The (010) surface of TiB (Pnma) (6.1 Å film) was studied in GGA-PBE, where its E_vac − EF equals 3.9 eV.

The (10-10) surface of Sc2Al (P63/mmc) (4.2 Å film) was studied in r²SCAN, where its E_vac − EF equals 3.5 eV.

A thin (001)-oriented layer of B1 Ni1 (thickness ~9 Å, Al replacing the outermost B atoms) was studied in GGA-PBEsol, where its E_vac − EF equals 4.1 eV.

The (001) face of FeSi-type RuSi (7.0 Å slab) was studied in DFT-LDA, where its E_vac − EF equals 5.0 eV.

Within DFT-LDA, the (11-20) face of C1 Nb2 O1 (No. 187) (7.5 Å slab) is found to have an E_vac − EF of 3.9 eV.

Within GGA-PBEsol, the (010) face of Hf3 O8 (No. 65) (5.6 Å slab) is found to have an E_vac − EF of 6.6 eV.

The (11-20) face of Pb1 Se2 Sn1 (No. 166) (6.4 Å slab) was studied in GGA-PBEsol, where its E_vac − EF equals 4.2 eV.

Within GGA-PBE, the (111) face of fluorite-type CoSi2 (15.5 Å slab) is found to have an E_vac − EF of 5.1 eV. Experiment gives CoSi2 (Fm-3m) a work function of 4.62 eV (polycrystal).